compound; space group; case; functional; result
MnThV2O8; I-4m2; -; r2SCAN+U; theoretical E_gap 3.10 eV
Co3OF5; P1; -; PBE+U; ΔE_f -2.04 eV atom⁻¹
Co3As2O6; I-43m; gap: HSE06, wavelength: 589, thickness: 500; r2SCAN+U; theoretical Kane parameter E_p for the transition across the lowest direct bandgap 0.04 eV
LiN; I-4m2; -; r2SCAN meta-GGA; volume per atom 9.6 A^3/atom